Computed values

At the HSE06 with spin–orbit coupling level, conduction electrons in wurtz-stannite Ag2CdSiS4 shows an absolute Seebeck coefficient S(T = 600 K) at doping level N = 1e+18 cm⁻³ of -396 uV/K, an absolute Seebeck coefficient S(T = 600 K) at doping level N = 1e+19 cm⁻³ of -206 uV/K and an absolute Seebeck coefficient S(T = 600 K) at doping level N = 1e+20 cm⁻³ of -68 uV/K.